Calculated properties

compound, system, functional, remark, "−E_ads, relative to the free atom (positive for stable adsorption) [eV]"
isolated Cu adatom on the bare GaAs(110) surface, unreacted with the surface, DFT (PBEsol), the same calculation in r2SCAN+rVV10 missed its lab check, 2.50